Calculated properties

PBEsol run on orthorhombic WMoSiGe3 [Amm2], neutral W antisite on the Mo site, 36-atom cell, from the pure elements finished: formation energy = 0.59 eV
PBEsol run on Mg2Al2Se5 [P-3m1], sheet, 1 layer finished: ionization energy = 4.76 eV
PBEsol run on orthorhombic CaCu2O4 [Pmna], Cd on the Cu site, 1 in 8 (remark: doubtful: two programs disagree under PBEsol) finished: substitution energy = 0.66 eV
HISS run on rhombohedral PbSnPo2 [R-3m], (11-20) slab, 9.2 Å film finished: calculated smallest direct gap = 0.894 eV
PBEsol run on monoclinic Y3Cu7Zn2 [C2/m], Ta on the Y site (16-fold site), 1 in 9 finished: substitution energy = 1.70 eV
HSE06 run on orthorhombic Al4P3As [Pmm2], neutral Al-site vacancy (next to 4 P), 32-atom cell finished: mean outward shift of the defect site's first shell of neighbours = 0.043 Å, largest shift of a host atom = 0.084 Å
HSE06 run on rhombohedral Ag2MoBr6 [R-3], two-dimensional structure, 1 layer (remark: doubtful: it includes the strain energy of another functional's geometry) finished: formation energy = -0.62 eV per atom
HSE06 run on zircon-type ScVO4 [I41/amd], (110) surface, 12.0 Å film finished: surface energy = 0.74 J/m²